DFT results

formula; system; theory; remark; result
amorphous HfO2 film surface with an areal OH density of 6.7/nm²; "reaction BuCCH → C6H9* + H* (by C-H scission; BuCCH = 1-hexyne), cell footprint 1.19 nm²"; r2SCAN+rVV10; one patch of a glass that a learned potential made; "atoms-in-molecules (AIM) charge of the reacting Hf atom at the transition state 2.71 e; atoms-in-molecules (AIM) charge of the reacting O atom at the transition state -1.25 e; atoms-in-molecules (AIM) charge of the reacting C atom at the transition state -0.13 e; atoms-in-molecules (AIM) charge of the reacting H atom at the transition state 0.52 e"
α-cristobalite SiO2(101) with 4.9 single silanols per nm²; "reaction O-Hf(NEtMe)3* + tBuOH → O-Hf(NEtMe)2(OtBu)* + HNEtMe (co-reactant's ligand exchange; following O-H* + Hf(NEtMe)4 → O-Hf(NEtMe)3* + HNEtMe; the grafted Hf is bonded to one O and one OH of the surface), 1.63 nm² cell"; r2SCAN+rVV10; -; "Bader partial charge of the reacting hafnium atom at the transition state 2.53 e; Bader partial charge of the reacting nitrogen atom at the transition state -1.25 e; Bader partial charge of the reacting oxygen atom at the transition state -1.23 e; Bader partial charge of the reacting hydrogen atom at the transition state 0.59 e"
HfF4(100) plus one HfF4 unit; ligand transfer F* + AlCl(CH3)2 → Cl* + AlF(CH3)2, which hands Cl to the added Hf atom (originally bonded to 6 F), simulation cell with a 1.52 nm² cross-section parallel to the surface; r2SCAN+rVV10; -; "atomic charge of the reacting Hf atom at the transition state from Bader analysis 2.84 e; atomic charge of the reacting F atom at the transition state from Bader analysis -0.84 e; atomic charge of the reacting Al atom at the transition state from Bader analysis 2.41 e; atomic charge of the reacting Cl atom at the transition state from Bader analysis -0.66 e"
clean (110) facet of W; "reaction HfCl4 → HfCl3* + Cl* at a full inhibitor layer of hexanethiol (bound by HexSH → C6H13S* + ½ H2; 6.1 per nm²), cell footprint 1.48 nm²"; r2SCAN+rVV10; the inhibitors move aside, over an unknown barrier; "atoms-in-molecules (AIM) charge of the reacting Hf atom at the transition state 2.08 e; atoms-in-molecules (AIM) charge of the reacting Cl atom at the transition state -0.65 e"
clean (0001) facet of Ru; "reaction HfCl4 → HfCl3* + Cl* at a full inhibitor layer of pyridine (bound by pyridine → pyridine*; 2.5 per nm²), less one molecule per cell,, cell footprint 1.57 nm²"; r2SCAN+rVV10; "an unconfirmed saddle; the inhibitors move aside, over an unknown barrier"; "atoms-in-molecules (AIM) charge of the reacting Hf atom at the transition state 2.21 e; atoms-in-molecules (AIM) charge of the reacting Cl atom at the transition state -0.59 e"
bare Cu(111); "reaction HfCpCl3 → Hf(C5H5)Cl2* + Cl* (HfCpCl3 = trichloro(cyclopentadienyl)hafnium) at a full inhibitor layer of acetylacetone (enol) (bound by Hacac → C5H7O2* + ½ H2; 2.7 per nm²), 1.48 nm² cell"; r2SCAN+rVV10; the inhibitors move aside, over an unknown barrier; "atoms-in-molecules (AIM) charge of the reacting Hf atom at the transition state 2.08 e; atoms-in-molecules (AIM) charge of the reacting Cl atom at the transition state -0.61 e"
bare TiSi2(001) in the C54 phase; "reaction HfCl4 → HfCl3* + Cl* at a full inhibitor layer of butylphosphonic acid (bound by BuPO3H2 → PC4H10O3* + H*; 3.8 per nm²), less one molecule per cell,, cell footprint 1.57 nm²"; r2SCAN+rVV10; "an unconfirmed saddle; other bonds change too; the slab has a lower form"; "atoms-in-molecules (AIM) charge of the reacting Hf atom at the transition state 2.28 e; atoms-in-molecules (AIM) charge of the reacting Cl atom at the transition state -0.67 e"
a-Si3N4 slab terminated by NH2 (4.3 nm⁻²) and NH (4.3 nm⁻²); "reaction N-H* + Hf(NMe2)4 → N-Hf(NMe2)3* + HNMe2 (Hf(NMe2)4 = tetrakis(dimethylamido)hafnium) at a full inhibitor layer of HCOOH (bound by HCOOH + NH2* → CHO2* + NH3; 4.3 per nm²), less one molecule per cell,, cell footprint 1.16 nm²"; r2SCAN+rVV10; "an unconfirmed saddle; one patch of a glass that a learned potential made; the slab has a lower form"; atoms-in-molecules (AIM) charge of the reacting Hf atom at the transition state 2.50 e